tetragonal Cu2BaO2 (I41/amd)
functional: r2SCAN+U
elongation of the Wulff shape: 1.06
flatness of the equilibrium crystal shape: 1
Wulff area ratio A_{hkl}/A_total for the dominant form: 47 %
weighted surface energy γ̄ (Wulff shape): 0.69 J m-2
ΔEf (5 nm particle): -1.481 eV/atom
sphericity Ψ of the equilibrium particle shape: 0.91

Ba5Bi3 (P63/mcm)
functional: r2SCAN
elongation of the Wulff shape: 1
flatness of the equilibrium crystal shape: 1.216
Wulff area ratio A_{hkl}/A_total for the dominant form: 24 %
weighted surface energy γ̄ (Wulff shape): 0.48 J m-2
ΔEf (5 nm particle): -0.978 eV/atom
sphericity Ψ of the equilibrium particle shape: 0.97

tetragonal Cu4Mg8Ca (I4/mmm)
functional: r2SCAN+rVV10
elongation of the Wulff shape: 1
flatness of the equilibrium crystal shape: 1.04
Wulff area ratio A_{hkl}/A_total for the dominant form: 22 %
weighted surface energy γ̄ (Wulff shape): 1.058 J m-2
ΔEf (5 nm particle): 0.094 eV/atom
sphericity Ψ of the equilibrium particle shape: 0.98

monoclinic Ni3CaP2 (C2/m)
functional: r2SCAN
elongation of the Wulff shape: 1.02
flatness of the equilibrium crystal shape: 1.08
Wulff area ratio A_{hkl}/A_total for the dominant form: 39 %
weighted surface energy γ̄ (Wulff shape): 1.267 J m-2
ΔEf (5 nm particle): -0.687 eV/atom
sphericity Ψ of the equilibrium particle shape: 0.92

orthorhombic Zn5Ni6La3 (Immm)
functional: r2SCAN+rVV10
elongation of the Wulff shape: 1.11
flatness of the equilibrium crystal shape: 1.077
Wulff area ratio A_{hkl}/A_total for the dominant form: 32 %
weighted surface energy γ̄ (Wulff shape): 1.41 J m-2
ΔEf (5 nm particle): -0.147 eV/atom
sphericity Ψ of the equilibrium particle shape: 0.95

epsilon-TaN (P-62m)
functional: r2SCAN
elongation of the Wulff shape: 1
flatness of the equilibrium crystal shape: 1.22
Wulff area ratio A_{hkl}/A_total for the dominant form: 52 %
weighted surface energy γ̄ (Wulff shape): 2.768 J m-2
ΔEf (5 nm particle): -1.110 eV/atom
sphericity Ψ of the equilibrium particle shape: 0.95

tetragonal V3B2 (P4/mbm)
functional: r2SCAN
elongation of the Wulff shape: 1
flatness of the equilibrium crystal shape: 1.06
Wulff area ratio A_{hkl}/A_total for the dominant form: 37.7 %
weighted surface energy γ̄ (Wulff shape): 3.73 J m-2
ΔEf (5 nm particle): -0.512 eV/atom
sphericity Ψ of the equilibrium particle shape: 0.96

orthorhombic Sn2InS4 (Cmmm)
functional: r2SCAN+rVV10
elongation of the Wulff shape: 1.43
flatness of the equilibrium crystal shape: 1.365
Wulff area ratio A_{hkl}/A_total for the dominant form: 44 %
weighted surface energy γ̄ (Wulff shape): 0.31 J m-2
ΔEf (5 nm particle): -0.498 eV/atom
sphericity Ψ of the equilibrium particle shape: 0.89

tetragonal GeTe2 (I-42d)
functional: r2SCAN+rVV10
elongation of the Wulff shape: 1
flatness of the equilibrium crystal shape: 1.016
Wulff area ratio A_{hkl}/A_total for the dominant form: 89 %
weighted surface energy γ̄ (Wulff shape): 0.34 J m-2
ΔEf (5 nm particle): 0.077 eV/atom
sphericity Ψ of the equilibrium particle shape: 0.88

orthorhombic Cr2ThB6 (Immm)
functional: r2SCAN
elongation of the Wulff shape: 1.15
flatness of the equilibrium crystal shape: 1.138
Wulff area ratio A_{hkl}/A_total for the dominant form: 45 %
weighted surface energy γ̄ (Wulff shape): 2.52 J m-2
ΔEf (5 nm particle): -0.364 eV/atom
sphericity Ψ of the equilibrium particle shape: 0.93

TiTaSnC (P63mc)
functional: r2SCAN
elongation of the Wulff shape: 1.17
flatness of the equilibrium crystal shape: 1
Wulff area ratio A_{hkl}/A_total for the dominant form: 48 %
weighted surface energy γ̄ (Wulff shape): 1.64 J m-2
ΔEf (5 nm particle): -0.412 eV/atom
sphericity Ψ of the equilibrium particle shape: 0.93

rhombohedral Sb3Se2 (R-3m)
functional: r2SCAN+rVV10
elongation of the Wulff shape: 1.24
flatness of the equilibrium crystal shape: 1
Wulff area ratio A_{hkl}/A_total for the dominant form: 56 %
weighted surface energy γ̄ (Wulff shape): 0.26 J m-2
ΔEf (5 nm particle): -0.067 eV/atom
sphericity Ψ of the equilibrium particle shape: 0.92

trigonal TaTiN (P3m1)
functional: r2SCAN
elongation of the Wulff shape: 1.12
flatness of the equilibrium crystal shape: 1
Wulff area ratio A_{hkl}/A_total for the dominant form: 77 %
weighted surface energy γ̄ (Wulff shape): 2.40 J m-2
ΔEf (5 nm particle): -1.004 eV/atom
sphericity Ψ of the equilibrium particle shape: 0.88

orthorhombic ZrGe (Pnma)
functional: r2SCAN+rVV10
elongation of the Wulff shape: 1.12
flatness of the equilibrium crystal shape: 1.01
Wulff area ratio A_{hkl}/A_total for the dominant form: 41 %
weighted surface energy γ̄ (Wulff shape): 1.62 J m-2
ΔEf (5 nm particle): -0.657 eV/atom
sphericity Ψ of the equilibrium particle shape: 0.91

Zr6NiGa2 (P-62m)
functional: r2SCAN+rVV10
elongation of the Wulff shape: 1
flatness of the equilibrium crystal shape: 1.02
Wulff area ratio A_{hkl}/A_total for the dominant form: 40 %
weighted surface energy γ̄ (Wulff shape): 1.98 J m-2
ΔEf (5 nm particle): -0.146 eV/atom
sphericity Ψ of the equilibrium particle shape: 0.96

tetragonal Ti2Li2Sb2O (I4/mmm)
functional: r2SCAN+rVV10
elongation of the Wulff shape: 1
flatness of the equilibrium crystal shape: 2.26
Wulff area ratio A_{hkl}/A_total for the dominant form: 50 %
weighted surface energy γ̄ (Wulff shape): 0.74 J m-2
ΔEf (5 nm particle): -1.187 eV/atom
sphericity Ψ of the equilibrium particle shape: 0.82

orthorhombic Ba2GeO4 (Pna21)
functional: r2SCAN+rVV10
elongation of the Wulff shape: 1.063
flatness of the equilibrium crystal shape: 1.07
weighted surface energy γ̄ (Wulff shape): 0.93 J m-2

tetragonal Ga5Ni (I4/mcm)
functional: r2SCAN
elongation of the Wulff shape: 1.1
flatness of the equilibrium crystal shape: 1
weighted surface energy γ̄ (Wulff shape): 0.826 J m-2
ΔEf (5 nm particle): -0.051 eV/atom
sphericity Ψ of the equilibrium particle shape: 0.96

monoclinic MnGeO3
functional: r2SCAN+U
elongation of the Wulff shape: 1.27
flatness of the equilibrium crystal shape: 1.182
Wulff area ratio A_{hkl}/A_total for the dominant form: 44 %
weighted surface energy γ̄ (Wulff shape): 0.86 J m-2
ΔEf (5 nm particle): -1.910 eV/atom
sphericity Ψ of the equilibrium particle shape: 0.89

orthorhombic In4NiCa (Cmcm)
functional: r2SCAN+rVV10
elongation of the Wulff shape: 1.01
flatness of the equilibrium crystal shape: 1.021
Wulff area ratio A_{hkl}/A_total for the dominant form: 33 %
weighted surface energy γ̄ (Wulff shape): 1.01 J m-2
ΔEf (5 nm particle): -0.214 eV/atom
sphericity Ψ of the equilibrium particle shape: 0.96

orthorhombic perovskite CrScO3
functional: r2SCAN
elongation of the Wulff shape: 1.01
flatness of the equilibrium crystal shape: 1.1
weighted surface energy γ̄ (Wulff shape): 1.74 J m-2
ΔEf (5 nm particle): -2.988 eV/atom
sphericity Ψ of the equilibrium particle shape: 0.921

orthorhombic IrRu7O16 (Immm)
functional: r2SCAN
elongation of the Wulff shape: 1.11
flatness of the equilibrium crystal shape: 1.024
weighted surface energy γ̄ (Wulff shape): 1.48 J m-2
ΔEf (5 nm particle): -1.036 eV/atom
sphericity Ψ of the equilibrium particle shape: 0.90

zinc-blende HgSe
functional: r2SCAN+rVV10
elongation of the Wulff shape: 1
flatness of the equilibrium crystal shape: 1
Wulff area ratio A_{hkl}/A_total for the dominant form: 54 %
weighted surface energy γ̄ (Wulff shape): 0.28 J m-2
ΔEf (5 nm particle): -0.164 eV/atom
sphericity Ψ of the equilibrium particle shape: 0.94

Ce3NpO8 (R-3m)
functional: r2SCAN
elongation of the Wulff shape: 1
flatness of the equilibrium crystal shape: 1
Wulff area ratio A_{hkl}/A_total for the dominant form: 75 %
weighted surface energy γ̄ (Wulff shape): 0.882 J m-2
ΔEf (5 nm particle): -3.609 eV/atom
sphericity Ψ of the equilibrium particle shape: 0.85